DFT results

Formula & Case & Functional & Remark & ΔQ = (Σ m$_{i}$ ΔR_i²)^½ between charge states +1 and 0 [amu^½ Å] \\
\hline
V_O defect in the interface region of Si$_{4}$O$_{5}$N$_{2}$ on Si(001) & a-Si$_{4}$O$_{5}$N$_{2}$ side, 4.8 Å from interface 2, site with 2 Si nearest neighbors & DFT-HSE06 & one site in one model; one charge is only metastable; the carrier is trapped on other atoms nearby; its rebonding leaves an atom further out short of a bond; this method missed its lab check; includes rebonding & 18.5 \\